First-principles data

HSE06 on r2SCAN geometries run on low-density a-InGaZnO₄ (ρ = 5.24 g/cm³), O atom (bonded to 1 In, 1 Ga and 1 Zn; 3.16 Å from the defect) at an O vacancy holding two H (charge 0; as two H on metals; the missing O was bonded to 2 In and 2 Zn; nearest metals In at 1.9 Å, In at 2.2 Å, Zn at 2.3 Å, Zn at 2.3 Å and Ga at 3.4 Å) (remark: such values missed their lab check; a learned potential made the glass) finished: quadrupole coupling C_Q of ¹⁷O = 4.89 MHz
HSE06-D3(BJ)//r2SCAN+rVV10 run on a-SiO₂ (4.1 OH/nm²), MoO2Cl2 adsorbed on a full inhibitor layer of benzotriazole (bound by benzotriazole + OH* → C6H4N3* + H2O; 2.1 per nm²), 1.45 nm² cell (remark: not checked against measurements; one patch of a glass that a learned potential made; the slab has a lower form) finished: molecular adsorption energy (negative if bound) = -1.20 eV